Computed values

Hf2InB (R-3m) by r2SCAN meta-GGA → ρλ product along the least favorable axis 26.4 ×10⁻¹⁶ Ω m²